Simulation summary

formula; symmetry; system; theory; remark; result
elemental silicon (Si); -; pair made of a substitutional B atom and an interstitial Cr atom, charge 0, spin 5/2, about C3v symmetry, nucleus: Si with 4 Si at 2.36 to 2.41 Å and 1 Cr at 2.79 Å, 2.79 Å from the atom with the most spin, mean of 3 alike; HSE; -; "spin-up minus spin-down electron count in the atom's Voronoi cell 0.052 electrons; PAW-sphere p spin population of the atom 0.007 electrons; d-orbital spin population in the atom's PAW sphere 0.004 electrons"
monoclinic HfO2; P21/c; vacancy of O, charge -1, spin 1/2, on the O site with 4 Hf at a mean 2.20 Å, about C1 symmetry, nucleus: Hf with 6 O at 2.05 to 2.25 Å, 3.39 Å from the atom with the most spin; PBEsol on HSE06 geometries; -; spin-up minus spin-down electron count in the atom's Voronoi cell 0.058 electrons
4H-SiC; P63mc; vacancy of Si, 4H polytype, charge -1, spin 3/2, on the hexagonal site of Si, about C3v symmetry, nucleus: Si with 4 C at 1.88 to 1.89 Å, 4.74 Å from the atom with the most spin, mean of 3 alike; DD-PBE0 on HSE06 geometries; -; spin-up minus spin-down electron count in the atom's Voronoi cell -0.001 electrons
zinc-blende Si0.5Ge0.5; -; pair made of substitutional P on the Ge site and a vacancy on the Si sublattice, an ordered alloy, charge -1, spin 1, about C3v symmetry, nucleus: Si with 4 Ge at 2.40 Å, 6.17 Å from the atom with the most spin, mean of 3 alike; r2SCAN on HSE06 geometries; the ground state is unsure; spin-up minus spin-down electron count in the atom's Voronoi cell 0.012 electrons
diamond-cubic Ge; Fd-3m; N on Ge's site, at the measured lattice, charge 0, spin 1/2, about C3v symmetry, nucleus: Ge with 4 Ge at 2.45 to 2.46 Å, 8.26 Å from the atom with the most spin, mean of 6 alike; PBEsol on HSE06 geometries; "probably depends on the cell's size; sensitive to the k-mesh"; spin-up minus spin-down electron count in the atom's Voronoi cell 0.007 electrons
low quartz (silicon(IV) oxide); -; pair made of substitutional C on the Si site and substitutional Sn on the Si site, charge +1, spin 1/2, about C1 symmetry, nucleus: Si with 4 O at 1.61 to 1.62 Å, 4.16 Å from the atom with the most spin; HSE; -; spin-up minus spin-down electron count in the atom's Voronoi cell 0.001 electrons
zircon-type hafnium(IV) silicate; -; pair made of a vacancy on the Hf sublattice and an interstitial H atom, charge 0, spin 1/2, about C1 symmetry, nucleus: Hf with 8 O at 2.11 to 2.27 Å, 4.17 Å from the atom with the most spin; r2SCAN on HSE06 geometries; this charge is never the stable one; spin-up minus spin-down electron count in the atom's Voronoi cell 0.000 electrons
ordered Hf0.5Zr0.5O2; Pc, No. 7; substitutional Fe on the Hf site, polar orthorhombic phase, Hf and Zr in alternate (001) planes, charge 0, spin 3, about C1 symmetry, nucleus: Zr with 7 O at 2.02 to 2.29 Å, 3.69 Å from the atom with the most spin; r2SCAN on HSE06 geometries; a lower, rearranged state exists; spin-up minus spin-down electron count in the atom's Voronoi cell 0.009 electrons
cubic diamond (carbon); -; substitutional Cl atom, charge +1, spin 1, about C2v symmetry, nucleus: Cl with 4 C at 1.69 to 2.03 Å, part of the defect, 2.03 Å from the atom with the most spin; DD-PBE0 on HSE06 geometries; -; spin-up minus spin-down electron count in the atom's Voronoi cell 0.290 electrons
indium monophosphide (InP); -; vacancy on the P sublattice, charge +2, spin 1/2, about C3v symmetry, nucleus: P with 4 In at 2.55 to 2.56 Å, 6.27 Å from the atom with the most spin, mean of 6 alike; r2SCAN on HSE06 geometries; this charge is never the stable one; spin-up minus spin-down electron count in the atom's Voronoi cell 0.004 electrons
beta-trisilicon tetranitride; -; pair made of a Si antisite on the N site and an interstitial H atom, charge -1, spin 1/2, on the N site with 3 Si at a mean 1.74 Å, about C1 symmetry, nucleus: Si with 4 N at 1.70 to 1.74 Å, 4.05 Å from the atom with the most spin; HSE; this charge is never the stable one; "spin-up minus spin-down electron count in the atom's Voronoi cell 0.005 electrons; integrated s spin density inside the atomic PAW sphere 0.002 electrons; PAW-sphere p spin population of the atom 0.002 electrons; d-orbital spin population in the atom's PAW sphere 0.001 electrons"
zinc-blende GaAs; F-43m; Ga on As's site, charge +1, spin 3/2, about Td symmetry, nucleus: Ga with 3 As at 2.44 Å and 1 Ga at 2.56 Å, 2.56 Å from the atom with the most spin, mean of 4 alike; PBEsol on HSE06 geometries; the ground state is unsure; spin-up minus spin-down electron count in the atom's Voronoi cell 0.172 electrons